Computed values

| Compound | Symmetry | Method | Result |
|---|---|---|---|
| BiC2Sc4Zn | P-6m2 | r²SCAN | PDOS(EF) of scandium 3d orbitals per eV per atom of Sc 0.62; PDOS(EF) of zinc 3d orbitals per eV per atom of Zn 0.008; PDOS(EF) of carbon 2p orbitals per eV per atom of C 0.035; PDOS(EF) of bismuth 6s orbitals per eV per atom of Bi 0.014; PDOS(EF) of bismuth 6p orbitals per eV per atom of Bi 0.26 |
| Mn6Ta5Ti | Cmmm | r²SCAN | PDOS(EF) of titanium 3d orbitals per eV per atom of Ti 0.15; PDOS(EF) of tantalum 5d orbitals per eV per atom of Ta 0.13; PDOS(EF) of manganese 3d orbitals per eV per atom of Mn 0.51 |
| Mg2Pt2Y | Cmc21 | r²SCAN | PDOS(EF) of yttrium 4d orbitals per eV per atom of Y 0.72; PDOS(EF) of platinum 5d orbitals per eV per atom of Pt 0.15 |
| AlPd3Zn2 | P-3m1 | r²SCAN | PDOS(EF) of palladium 4d orbitals per eV per atom of Pd 0.26; PDOS(EF) of zinc 3d orbitals per eV per atom of Zn 0.009; PDOS(EF) of aluminum 3p orbitals per eV per atom of Al 0.54 |
| AsSc4Se2Si | P2/m | r²SCAN | PDOS(EF) of scandium 3d orbitals per eV per atom of Sc 0.42; PDOS(EF) of silicon 3p orbitals per eV per atom of Si 0.080; PDOS(EF) of arsenic 4s orbitals per eV per atom of As 0.002; PDOS(EF) of arsenic 4p orbitals per eV per atom of As 0.049; PDOS(EF) of selenium 4p orbitals per eV per atom of Se 0.047 |
| AgAs2CuLa2O2 | P-4m2 | r²SCAN | PDOS(EF) of oxygen 2p orbitals per eV per atom of O 0.057 |
| CaLa2S4Y | P2/m | r²SCAN | PDOS(EF) of calcium 3d orbitals per eV per atom of Ca 0.20; PDOS(EF) of lanthanum 5d orbitals per eV per atom of La 0.91; PDOS(EF) of lanthanum 4f orbitals per eV per atom of La 0.18; PDOS(EF) of yttrium 4d orbitals per eV per atom of Y 0.58; PDOS(EF) of sulfur 3p orbitals per eV per atom of S 0.065 |
| BiC2GeHf4 | P-6m2 | r²SCAN | PDOS(EF) of hafnium 5d orbitals per eV per atom of Hf 0.50; PDOS(EF) of germanium 4s orbitals per eV per atom of Ge 0.027; PDOS(EF) of germanium 4p orbitals per eV per atom of Ge 0.39; PDOS(EF) of carbon 2p orbitals per eV per atom of C 0.069; PDOS(EF) of bismuth 6s orbitals per eV per atom of Bi 0.045; PDOS(EF) of bismuth 6p orbitals per eV per atom of Bi 0.40 |
| La2NiAl | R3m | r²SCAN | PDOS(EF) of lanthanum 5d orbitals per eV per atom of La 1.12; PDOS(EF) of lanthanum 4f orbitals per eV per atom of La 0.14; PDOS(EF) of nickel 3d orbitals per eV per atom of Ni 0.58; PDOS(EF) of aluminum 3p orbitals per eV per atom of Al 0.54 |
| As3K3Sn | Cm | r2SCAN+rVV10 | PDOS(EF) of tin 5s orbitals per eV per atom of Sn 0.009; PDOS(EF) of tin 5p orbitals per eV per atom of Sn 0.047; PDOS(EF) of arsenic 4s orbitals per eV per atom of As 0.029; PDOS(EF) of arsenic 4p orbitals per eV per atom of As 0.21 |
| CrNa3S6Ti2 | C2/m | r²SCAN | PDOS(EF) of chromium 3d orbitals per eV per atom of Cr 0.20; PDOS(EF) of titanium 3d orbitals per eV per atom of Ti 1.45; PDOS(EF) of sulfur 3p orbitals per eV per atom of S 0.070 |
| NiTiY | P4/nmm | r²SCAN | PDOS(EF) of yttrium 4d orbitals per eV per atom of Y 1.09; PDOS(EF) of titanium 3d orbitals per eV per atom of Ti 0.95; PDOS(EF) of nickel 3d orbitals per eV per atom of Ni 0.27 |
| BaCuGe2 | R-3m | r²SCAN | PDOS(EF) of barium 5d orbitals per eV per atom of Ba 0.46; PDOS(EF) of copper 3d orbitals per eV per atom of Cu 0.068; PDOS(EF) of germanium 4s orbitals per eV per atom of Ge 0.023; PDOS(EF) of germanium 4p orbitals per eV per atom of Ge 0.25 |
| BiGaO6Sb | P-31c | r²SCAN | PDOS(EF) of oxygen 2p orbitals per eV per atom of O 0.24 |
| Ca2MgAg4Zn3 | P-4m2 | r²SCAN | PDOS(EF) of calcium 3d orbitals per eV per atom of Ca 0.56; PDOS(EF) of silver 4d orbitals per eV per atom of Ag 0.035; PDOS(EF) of zinc 3d orbitals per eV per atom of Zn 0.005 |
| Pt5Sn | R32 | r²SCAN | PDOS(EF) of platinum 5d orbitals per eV per atom of Pt 0.71; PDOS(EF) of tin 5s orbitals per eV per atom of Sn 0.11; PDOS(EF) of tin 5p orbitals per eV per atom of Sn 0.17 |
| Li3Cr2UTe6 | C2/m | r2SCAN+rVV10 | PDOS(EF) of chromium 3d orbitals per eV per atom of Cr 0.16; PDOS(EF) of uranium 6d orbitals per eV per atom of U 0.027; PDOS(EF) of uranium 5f orbitals per eV per atom of U 0.27; PDOS(EF) of tellurium 5s orbitals per eV per atom of Te 0.004; PDOS(EF) of tellurium 5p orbitals per eV per atom of Te 0.055 |
| AlCo2Fe | P4/mmm | r²SCAN | PDOS(EF) of cobalt 3d orbitals per eV per atom of Co 0.19; PDOS(EF) of iron 3d orbitals per eV per atom of Fe 0.081; PDOS(EF) of aluminum 3p orbitals per eV per atom of Al 0.15 |
| Ba2Ga3In4Sn | P-4m2 | r²SCAN | PDOS(EF) of barium 5d orbitals per eV per atom of Ba 0.17; PDOS(EF) of indium 5s orbitals per eV per atom of In 0.046; PDOS(EF) of indium 5p orbitals per eV per atom of In 0.17; PDOS(EF) of gallium 4s orbitals per eV per atom of Ga 0.035; PDOS(EF) of gallium 4p orbitals per eV per atom of Ga 0.22; PDOS(EF) of tin 5s orbitals per eV per atom of Sn 0.082 |
| MgSbSc | P4/nmm | r²SCAN | PDOS(EF) of scandium 3d orbitals per eV per atom of Sc 1.08; PDOS(EF) of antimony 5s orbitals per eV per atom of Sb 0.010; PDOS(EF) of antimony 5p orbitals per eV per atom of Sb 0.18 |
| K4Si23 | Pm-3n | r²SCAN | PDOS(EF) of silicon 3p orbitals per eV per atom of Si 0.29 |
| MgRhRuZr | P4mm | r²SCAN | PDOS(EF) of zirconium 4d orbitals per eV per atom of Zr 0.38; PDOS(EF) of ruthenium 4d orbitals per eV per atom of Ru 0.41; PDOS(EF) of rhodium 4d orbitals per eV per atom of Rh 0.42 |
| Zr3NbSb | C2/m | r²SCAN | PDOS(EF) of zirconium 4d orbitals per eV per atom of Zr 1.09; PDOS(EF) of niobium 4d orbitals per eV per atom of Nb 0.94; PDOS(EF) of antimony 5s orbitals per eV per atom of Sb 0.024; PDOS(EF) of antimony 5p orbitals per eV per atom of Sb 0.17 |
| Cr2PuSe6Tl3 | C2/m | r2SCAN+rVV10 | PDOS(EF) of thallium 6s orbitals per eV per atom of Tl 0.008; PDOS(EF) of thallium 6p orbitals per eV per atom of Tl 0.057; PDOS(EF) of chromium 3d orbitals per eV per atom of Cr 0.14; PDOS(EF) of plutonium 6d orbitals per eV per atom of Pu 0.011; PDOS(EF) of plutonium 5f orbitals per eV per atom of Pu 0.16; PDOS(EF) of selenium 4p orbitals per eV per atom of Se 0.037 |
| CuSn3Yb5 | P63/mcm | r²SCAN | PDOS(EF) of ytterbium 5d orbitals per eV per atom of Yb 0.47; PDOS(EF) of ytterbium 4f orbitals per eV per atom of Yb 2.97; PDOS(EF) of copper 3d orbitals per eV per atom of Cu 0.12; PDOS(EF) of tin 5s orbitals per eV per atom of Sn 0.013; PDOS(EF) of tin 5p orbitals per eV per atom of Sn 0.61 |
| CoIrO8Sc2 | Cmmm | r2SCAN+U | PDOS(EF) of cobalt 3d orbitals per eV per atom of Co 0.080; PDOS(EF) of scandium 3d orbitals per eV per atom of Sc 0.056; PDOS(EF) of iridium 5d orbitals per eV per atom of Ir 0.95; PDOS(EF) of oxygen 2p orbitals per eV per atom of O 0.24 |
| CuIrRh6 | P4/mmm | r²SCAN | PDOS(EF) of rhodium 4d orbitals per eV per atom of Rh 1.29; PDOS(EF) of iridium 5d orbitals per eV per atom of Ir 1.15; PDOS(EF) of copper 3d orbitals per eV per atom of Cu 0.63 |
| Ag3Au2Ca3 | P-62m | r²SCAN | PDOS(EF) of calcium 3d orbitals per eV per atom of Ca 0.30; PDOS(EF) of silver 4d orbitals per eV per atom of Ag 0.026; PDOS(EF) of gold 5d orbitals per eV per atom of Au 0.035 |
| Ag2IrLa3 | Cmmm | r²SCAN | PDOS(EF) of lanthanum 5d orbitals per eV per atom of La 1.01; PDOS(EF) of lanthanum 4f orbitals per eV per atom of La 0.12; PDOS(EF) of iridium 5d orbitals per eV per atom of Ir 0.37; PDOS(EF) of silver 4d orbitals per eV per atom of Ag 0.061 |
| Os2Si2Y | I4/mmm | r²SCAN | PDOS(EF) of yttrium 4d orbitals per eV per atom of Y 0.58; PDOS(EF) of osmium 5d orbitals per eV per atom of Os 0.70; PDOS(EF) of silicon 3p orbitals per eV per atom of Si 0.15 |
| CuMg4Rh | I422 | r²SCAN | PDOS(EF) of rhodium 4d orbitals per eV per atom of Rh 0.21; PDOS(EF) of copper 3d orbitals per eV per atom of Cu 0.021 |
| La2Pd2RhScSn3 | Amm2 | r²SCAN | PDOS(EF) of tin 5p orbitals per eV per atom of Sn 0.34 |